Computed values

hexagonal CaCuSb (P63/mmc, #194), (11-20) slab, 6.6 Å film by MACE-MPA-0 (machine-learned potential) -> surface energy γ 0.85 J m-2
tetragonal PdZrAs2 (P4/nmm, #129), (100) slab, 9.7 Å film by r²SCAN+D3(BJ) -> surface energy γ 1.64 J m-2
cubic Rb2MgCdF6 (Fm-3m, #225), (110) slab, 11.9 Å film by DFT (PBEsol) -> surface energy γ 0.80 J m-2
trigonal La3BiS2 (P-3m1, #164), (11-20) slab, 4.3 Å film by r²SCAN+SOC (remark: doubtful: it includes the strain energy of another functional's geometry) -> surface energy γ 0.89 J m-2